Calculated properties

Task: estimate the PBEsol result for a thin film exposing the (101̄0) face of BiAu (≈12-Å-thick layer).
Answer: DOS within ~0.2 eV of EF 0.404 states/eV per atom

Task: estimate the PBEsol result for tetragonal Ti₂Sr₂As₂OF₂ [I4/mmm].
Answer: DOS within ~0.2 eV of EF 0.410 states/eV per atom

Task: estimate the r²SCAN+D3(BJ) result for orthorhombic Zn₅Rh₂La (0 1 0) [Immm] (11.2-Å-thick slab) (remark: doubtful).
Answer: DOS within ~0.2 eV of EF 0.414 states/eV per atom

Q: What does r2SCAN give for rhombohedral Zn₂AgBa (112̄0) [R3m] (9.0-Å-thick slab)?
A: The DOS within ~0.2 eV of EF is 0.743 states/eV per atom.